First-principles data

| compound | theory | work of separation [J/m²] | shortest distance across [Å] | interface dipole [eV] |
|---|---|---|---|---|
| hexagonal GaN(112̄0) covered by MoO₃(100) | r2SCAN+rVV10 | 0.946 | 1.96 | 1.02 |